DFT results

LiCaMgSiN₃ (C2/m, no. 12) by r2SCAN → bulk modulus 110 GPa
Ba₂PdSn₆ (P3̄m1, no. 164) by r2SCAN → bulk modulus 34 GPa
C₄H₅ON₂I (P1̄, no. 2) by r2SCAN+rVV10 → bulk modulus 12 GPa
orthorhombic AgF₂ by r2SCAN → bulk modulus 57 GPa
Ti₂IrSe₆ (C2/m, no. 12) by r2SCAN+rVV10 → bulk modulus 39 GPa
β-NiZn (Pm3̄m, no. 221) by r2SCAN → bulk modulus 171 GPa
Y₄AlSeS₂ (P2/m, no. 10) by r2SCAN → bulk modulus 76 GPa
ScMg₂Ni₉ (R3̄m, no. 166) by r2SCAN → bulk modulus 155 GPa